crystal, space group, theory, result, experiment
trigonal Mg3Se4, P-3m1, r2SCAN+rVV10, ρ 4.21 g/cm³; decomposition energy ΔEd (compound minus competing phases) 81 meV atom⁻¹; atomization energy per atom 3.51 eV/atom, -
tetragonal TiNbMn2Ni4Sb4, I-4, r²SCAN, ρ 7.71 g/cm³; decomposition energy ΔEd (compound minus competing phases) 22 meV atom⁻¹; atomization energy per atom 4.29 eV/atom; DOS(EF) 0.39 per eV per atom, -
trigonal Ti6Sn2O, P-3m1, r²SCAN, ρ 6.19 g/cm³; decomposition energy ΔEd (compound minus competing phases) -25 meV atom⁻¹; atomization energy per atom 5.08 eV/atom; DOS(EF) 0.72 per eV per atom, -
monoclinic Sc2Si4O11, C2, r²SCAN, ρ 3.25 g/cm³; decomposition energy ΔEd (compound minus competing phases) 34 meV atom⁻¹; atomization energy per atom 6.67 eV/atom, -
GaSO3Cl2F, Cm, r2SCAN+rVV10, ρ 2.51 g/cm³; decomposition energy ΔEd (compound minus competing phases) 52 meV atom⁻¹; atomization energy per atom 3.77 eV/atom, -
CaPt2AuB, Pmm2, r²SCAN, ρ 12.96 g/cm³; decomposition energy ΔEd (compound minus competing phases) 83 meV atom⁻¹; atomization energy per atom 5.25 eV/atom; DOS(EF) 0.21 per eV per atom, -
tetragonal ordered Mg0.25Zn0.75Se, I-42m, r2SCAN+rVV10, ρ 4.78 g/cm³; decomposition energy ΔEd (compound minus competing phases) 17 meV atom⁻¹; atomization energy per atom 3.18 eV/atom, -
trigonal Rb2Au5In8, P-3m1, r²SCAN, ρ 8.11 g/cm³; decomposition energy ΔEd (compound minus competing phases) 34 meV atom⁻¹; atomization energy per atom 2.81 eV/atom; DOS(EF) 0.32 per eV per atom, -
monoclinic AlSi2ON3, P21/m, r²SCAN, ρ 3.11 g/cm³; decomposition energy ΔEd (compound minus competing phases) 66 meV atom⁻¹; atomization energy per atom 6.04 eV/atom, "AlSi2ON3 (β, P63/m): density 3.112 g/cm³ (calculated from lattice parameters)"
tetragonal IrOs2O6, P42/mnm, r²SCAN, ρ 11.58 g/cm³; decomposition energy ΔEd (compound minus competing phases) 0 meV atom⁻¹; atomization energy per atom 5.49 eV/atom; DOS(EF) 0.36 per eV per atom, -
Mg2TiO3, P63/mmc, r²SCAN, ρ 4.29 g/cm³; atomization energy per atom 5.65 eV/atom, -
monoclinic BiMgSbTeO8, C2, r²SCAN, ρ 6.99 g/cm³; decomposition energy ΔEd (compound minus competing phases) 20 meV atom⁻¹; atomization energy per atom 4.26 eV/atom, -
tetragonal K5TaO4, P4/nbm, r²SCAN, ρ 2.65 g/cm³; decomposition energy ΔEd (compound minus competing phases) 85 meV atom⁻¹; atomization energy per atom 4.23 eV/atom; DOS(EF) 0.16 per eV per atom, -
rhombohedral DyMg3Ni8, R3m, r²SCAN, ρ 7.31 g/cm³; decomposition energy ΔEd (compound minus competing phases) 14 meV atom⁻¹; DOS(EF) 1.00 per eV per atom, -
V3W, Pm-3n, r²SCAN, ρ 9.85 g/cm³; decomposition energy ΔEd (compound minus competing phases) 112 meV atom⁻¹; atomization energy per atom 5.43 eV/atom; DOS(EF) 1.36 per eV per atom, -
rhombohedral Sc2GeSe, R-3m, r²SCAN, ρ 4.80 g/cm³; decomposition energy ΔEd (compound minus competing phases) 2 meV atom⁻¹; atomization energy per atom 5.04 eV/atom; DOS(EF) 0.15 per eV per atom, -
trigonal Ba3ThTl2Sn6, P-3m1, vdW-DF-cx, ρ 7.47 g/cm³; decomposition energy ΔEd (compound minus competing phases) 80 meV atom⁻¹; DOS(EF) 0.162 per eV per atom, -
orthorhombic CdGa3SiP5, C2221, r²SCAN, ρ 4.06 g/cm³; decomposition energy ΔEd (compound minus competing phases) 21 meV atom⁻¹; atomization energy per atom 3.53 eV/atom, -
LiScNiSi, F-43m, r²SCAN, ρ 4.40 g/cm³; decomposition energy ΔEd (compound minus competing phases) 26 meV atom⁻¹; atomization energy per atom 4.39 eV/atom, -
rhombohedral LiBeSb, R3m, r2SCAN+rVV10, ρ 4.54 g/cm³; decomposition energy ΔEd (compound minus competing phases) -8 meV atom⁻¹; atomization energy per atom 3.10 eV/atom, -
rhombohedral Li2Sc2CO2, R-3m, PBEsol, ρ 3.45 g/cm³; decomposition energy ΔEd (compound minus competing phases) 23 meV atom⁻¹, -
trigonal Ni11GaGe4Si2O24, P-3m1, r²SCAN, ρ 5.85 g/cm³; decomposition energy ΔEd (compound minus competing phases) 62 meV atom⁻¹; atomization energy per atom 5.14 eV/atom; DOS(EF) 0.21 per eV per atom, -
HfGa2Al, P4/mmm, r²SCAN, ρ 8.58 g/cm³; decomposition energy ΔEd (compound minus competing phases) 67 meV atom⁻¹; atomization energy per atom 4.31 eV/atom; DOS(EF) 0.38 per eV per atom, -
tetragonal Ca4AcIr, I4/m, r²SCAN, ρ 4.09 g/cm³; decomposition energy ΔEd (compound minus competing phases) 5 meV atom⁻¹; atomization energy per atom 3.44 eV/atom; DOS(EF) 0.59 per eV per atom, -